At the r2SCAN+rVV10 level, an isolated Bi adatom on Al(110) shows a nearest-neighbour distance to Al at the preferred adsorption site of 2.93 Å, a height h at the preferred adsorption site, above the top atom of the clean surface of 1.63 Å, a q_Bader at the most stable adsorption site of -0.82 e and an absolute Hirshfeld spin moment of the adatom at its most stable site of 0.00 μB.